Simulation summary

Calculations on substitutional silicon on the germanium site (Si_Ge) in cubic Ru₇Zr₄Ge₆ [Im3̄m] (1 of 12 replaced) with HISS yield a density of states N(E) averaged over approximately E_F ± 0.4 eV of 0.120 states/eV per atom.
Calculations on a (112̄0)-oriented hexagonal PdCo surface [P6̄m2] (film thickness 6.6 Å) with r2SCAN yield a density of states N(E) averaged over approximately E_F ± 0.2 eV of 0.808 states/eV per atom, a spin polarisation in the vicinity of the Fermi level of -61.06 % and a highest spin moment of any atom of 2.320 μ_B.